Computed values

ZnO, H at an interstitial site next to H at an interstitial site, charge 0 by r²SCAN → q_Bader(Zn) averaged over 3 atoms 2.1 Å from the defect center 1.28 e, q_Bader(O) averaged over 3 atoms 2.3 Å from the defect center -1.27 e, q_Bader(O) averaged over 3 atoms 2.4 Å from the defect center -1.27 e, q_Bader(Zn) averaged over 3 atoms 2.6 Å from the defect center 1.27 e, q_Bader(Zn) averaged over 2 atoms 3.9 Å from the defect center 1.27 e
bare amorphous InGaZnO4, surface Zn atom (bonded to 3 O, and to Cl of the adsorbate; 1.6 Å below the adsorbate-free surface's top heavy atom) beside intact adsorbed TiCl4, coverage 0.86 per nm² by r²SCAN on r²SCAN+rVV10 geometries (remark: one small patch, and a learned potential made the glass) → ground-state Bader charge of Zn 1.25 e, final-state Bader charge of Zn, including the core-hole charge 1.83 e